Calculated properties

## S3 Se5 W4 (Pm, no. 6)
MS2 results
calculated min. direct gap: 1.386 eV

## Hf2N2Se (P-3m1)
DFT (r2SCAN) results
calculated min. direct gap: 2.189 eV

## α-zinc phosphide (P4₂/nmc, no. 137), -2% (001) biaxial strain
DFT (r2SCAN) results
calculated min. direct gap: 0.601 eV
measured: unstrained Zn3P2 (tetragonal, P42/nmc): band gap 1.5 eV (direct)

## Cd2 Mg2 S3 Se1 (R3m, no. 160), at the lattice parameters of Mg₂Zn₂S₃Se
DSH results
calculated min. direct gap: 3.799 eV
optical transition energy (median): 8.587 eV

## Cd1 Pb1 Se2 (C2/m, no. 12), at the lattice parameters of PbHgSe₂
DFT (r2SCAN) results
calculated min. direct gap: 1.404 eV

## As2 S1 Se2 (C2/m, no. 12)
vdW-DF-cx results
calculated min. direct gap: 0.653 eV

## C1 N1 Rb1 S1 (Pbcm, no. 57)
DFT-PBEsol results
calculated min. direct gap: 4.066 eV

## B1 In3 N4 (Imm2, no. 44)
TASK results
calculated min. direct gap: 0.599 eV